{"formula": "Os4Al3Si", "sg": "P4/mmm", "case": "on the lattice of Fe4Al3Si", "xc": "DFT (r2SCAN)", "remark": "doubtful: it relaxed to a cell whose proportions differ from the given one's by over 8%", "D(E) averaged from about 0.2 eV below to about 0.2 eV above E_F [states/eV per atom]": 0.430}
{"formula": "PdNi2Ga", "sg": "P4/mmm", "xc": "rMS-RPBEl", "D(E) averaged from about 0.2 eV below to about 0.2 eV above E_F [states/eV per atom]": 0.573, "average electron speed at the Fermi level [10⁵ m/s]": 3.130, "spin polarization near E_F [%]": -61.78, "maximum local spin moment [Bohr magnetons]": 0.469}
{"formula": "molybdenum diarsenide", "sg": "Fd-3m", "xc": "DFT-PBEsol", "D(E) averaged from about 0.2 eV below to about 0.2 eV above E_F [states/eV per atom]": 0.773}
{"formula": "SnPbSi2CGe3", "sg": "Cm", "xc": "DFT-PBEsol", "D(E) averaged from about 0.2 eV below to about 0.2 eV above E_F [states/eV per atom]": 0.119}